DFT results

HfZr2Ti2N5 in R-3m, -2.4% biaxial strain in the (0001) plane; GGA-PBE; near-Fermi-level density of states (DOS, window half-width ≈ 0.2 eV): 0.371 states/eV per atom
CoPd in Cmmm; GGA-PBEsol; near-Fermi-level density of states (DOS, window half-width ≈ 0.2 eV): 0.996 states/eV per atom; spin polarization P close to the Fermi level: -72.36 %; maximum site-projected spin moment: 1.887 Bohr magnetons; vs experiment: CoPd (phase not stated): ordered moment = 2 μB (for Co, neutron diffraction)